Calculated properties

r2SCAN run on Ca4Nb2O9 [P63/m, no. 176] finished: enthalpy of formation = -3.27 eV/atom
r2SCAN run on LaYMnRh2 [Pmmn, no. 59] finished: enthalpy of formation = -0.67 eV/atom
OFR2 run on Sr3NbFe2S9 [P-3m1] finished: enthalpy of formation = -1.15 eV/atom
PBEsol run on Dy4SnSiS2 [I-4m2, no. 119] finished: enthalpy of formation = -1.36 eV/atom
mBEEF run on Ni3Au [P63/mmc, no. 194] (remark: doubtful: the run may have ended in a false, metastable or unconverged electronic or spin state) finished: enthalpy of formation = 0.05 eV/atom
PBEsol run on Cd2Zn3S3Te2 [R3m] finished: enthalpy of formation = -0.55 eV/atom
r2SCAN run on Au2SO3 [P21/c, no. 14] (remark: doubtful) finished: enthalpy of formation = -0.65 eV/atom
rSCAN run on PbZrP2O8 [C2/m, no. 12] (remark: doubtful: it includes the strain energy of another functional's geometry) finished: enthalpy of formation = -2.72 eV/atom
HSE06 run on VMnCo6 [P-6m2, no. 187] (remark: doubtful: it includes the strain energy of another functional's geometry) finished: enthalpy of formation = 0.88 eV/atom
r2SCAN run on ZrSiC2 [R3m] finished: enthalpy of formation = -0.17 eV/atom
LDA run on CaAg4P2 [Cmmm, no. 65] (remark: doubtful: it includes the strain energy of another functional's geometry) finished: enthalpy of formation = -0.33 eV/atom
GAM run on YZrGe [P4/nmm, no. 129] finished: enthalpy of formation = -0.50 eV/atom
MACE-MPA-0 (machine-learned potential) run on CaZnTi4O8 [Amm2] finished: enthalpy of formation = -2.81 eV/atom
r2SCAN run on Co4Ni5Pt [Amm2] finished: enthalpy of formation = -0.05 eV/atom
PET-OMat-S (machine-learned potential) run on HfNi6Ge6 [P6/mmm, no. 191] finished: enthalpy of formation = -0.33 eV/atom
PBEsol run on V3Cr3Sb2 [R32, no. 155] finished: enthalpy of formation = -0.08 eV/atom
HSE06 run on BaScGeF [P4/nmm] (remark: doubtful: it includes the strain energy of another functional's geometry) finished: enthalpy of formation = -1.99 eV/atom
PBEsol run on Ti4VC2N3 [R3m, no. 160] finished: enthalpy of formation = -1.40 eV/atom
LDA run on BaLi2O2 [I41/amd, no. 141] (remark: doubtful: it includes the strain energy of another functional's geometry) finished: enthalpy of formation = -2.13 eV/atom
r2SCAN run on MgZnHg4S6 [Cm] finished: enthalpy of formation = -0.56 eV/atom
PBEsol run on V3Co2Ga3 [P-62m, no. 189] finished: enthalpy of formation = -0.25 eV/atom
rMS-RPBEl run on Ga2B3N5 [Cm, no. 8] (remark: doubtful: it includes the strain energy of another functional's geometry) finished: enthalpy of formation = -0.52 eV/atom
r2SCAN+rVV10 run on LaH2Cl [R-3m] finished: enthalpy of formation = -1.45 eV/atom
LAK run on Al4Ti3O12 [R-3, no. 148] (remark: doubtful: it includes the strain energy of another functional's geometry) finished: enthalpy of formation = -3.31 eV/atom